## VRh<sub>2</sub>Ga in P4/mmm
HSE results
electronic DOS in a window of about ±0.4 eV centered on the Fermi energy: 0.495 states/eV per atom

## Nb<sub>3</sub>Si<sub>2</sub> in P4/mbm, Gd-for-Nb substitution (4-fold site), 1 out of 18
GGA-PBEsol results
electronic DOS in a window of about ±0.4 eV centered on the Fermi energy: 0.574 states/eV per atom
spin polarization around the Fermi energy: -0.86 %
cell spin magnetic moment: 6.982 μ_B
maximum local spin moment: 6.925 μ_B

## La<sub>3</sub>Ir<sub>4</sub>P<sub>4</sub> in Immm, neutral N interstitial defect, 33 atoms per supercell
HSE results
electronic DOS in a window of about ±0.4 eV centered on the Fermi energy: 0.269 states/eV per atom

## ScIr2NiB in P4/mmm, neutral B-on-Ni antisite, 30-atom cell
HSE results
electronic DOS in a window of about ±0.4 eV centered on the Fermi energy: 0.195 states/eV per atom

## SrGe2P2 in R-3m, C substituting for P, 1 in 14
rVV10 results
electronic DOS in a window of about ±0.4 eV centered on the Fermi energy: 0.123 states/eV per atom

## Zr7As4 in P-1, neutral As vacancy (site 3 of 4), 44-atom cell
HSE12s results
electronic DOS in a window of about ±0.4 eV centered on the Fermi energy: 0.572 states/eV per atom

## Nb<sub>2</sub>Pt<sub>3</sub>S<sub>6</sub>Se<sub>4</sub> in P3m1, neutral S monovacancy (site 3 of 6), 45 atoms per supercell
HSE06+D3(BJ) results
electronic DOS in a window of about ±0.4 eV centered on the Fermi energy: 0.270 states/eV per atom

## Co<sub>2</sub>Al<sub>5</sub> in P6<sub>3</sub>/mmc, Re-for-Co substitution (12-fold site), 1 out of 8
DFT-LDA results
electronic DOS in a window of about ±0.4 eV centered on the Fermi energy: 0.387 states/eV per atom